{"compound": "tetragonal SrCa₂NP", "space_group": "P4/mmm", "method": "RPA@r2SCAN", "E_f [eV atom⁻¹]": -1.04}
{"compound": "C8H18P2O4", "space_group": "C2/m", "method": "r2SCAN+D3(BJ)", "E_f [eV atom⁻¹]": -0.40}
{"compound": "AlGa4NAs4", "space_group": "R3m", "method": "hybrid DFT (HSE06)", "E_f [eV atom⁻¹]": -0.34}
{"compound": "Mo3Co3Pt2", "space_group": "Pmm2", "method": "DFT (r2SCAN)", "E_f [eV atom⁻¹]": 0.03}